Calculated properties

B2 Cs1 F8 Na1 (space group #148) was studied in r2SCAN + SOC, where its band gap E_g including spin-orbit coupling (r2SCAN) equals 8.83 eV.